Simulation summary

HSE06 with spin-orbit coupling predicts that Bi2MgTe4 (space group C2/m) has an Eg,dir − Eg (HSE06+SOC) of 0.00 eV and a SOC-induced band gap narrowing (HSE06) of 0.62 eV.
HSE06 with spin-orbit coupling predicts that Ba2AgBi (space group Fm-3m) has an Eg,dir − Eg (HSE06+SOC) of 0.47 eV and a SOC-induced band gap narrowing (HSE06) of 0.06 eV.
HSE06 with spin-orbit coupling predicts that LiNbO3-type MgGeO₃ has an Eg,dir − Eg (HSE06+SOC) of 0.07 eV and a SOC-induced band gap narrowing (HSE06) of 0.00 eV.
HSE06 with spin-orbit coupling gives PdPtS2 (space group P42/m) an Eg,dir − Eg (HSE06+SOC) of 0.00 eV and a SOC-induced band gap narrowing (HSE06) of 0.07 eV.